r2SCAN+rVV10 gives Ag3Te2Cl2 (#12) a R at λ = 450 nm of 23 %, a R at λ = 550 nm of 18 %, a R at λ = 633 nm of 20 % and a R at λ = 650 nm of 20 %.
r2SCAN predicts that Ti3Mo3B4 (#38) has a R at λ = 450 nm of 51 %, a R at λ = 550 nm of 55 %, a R at λ = 633 nm of 55 % and a R at λ = 650 nm of 55 %.
r2SCAN gives Zr8Ni3Au (#21) a R at λ = 450 nm of 54 %, a R at λ = 550 nm of 60 %, a R at λ = 633 nm of 64 % and a R at λ = 650 nm of 65 %.
r2SCAN predicts that VW3Mo8 (#71) has a R at λ = 450 nm of 58 %, a R at λ = 550 nm of 56 %, a R at λ = 633 nm of 59 % and a R at λ = 650 nm of 60 %.